First-principles data

We ran r2SCAN+rVV10 on isolated Ti(ads) on biaxially strained Mo(110) (ε = −1.5%, compressive) and found that its nearest-neighbour distance to Mo at the preferred adsorption site is 2.53 Å, its Δz from the clean surface's topmost atom, at the most stable binding site is 1.99 Å, its net Bader charge at the lowest-energy adsorption site is 0.77 e and its abs(μ_spin) on the adatom (Hirshfeld, lowest site) is 1.17 μ_B.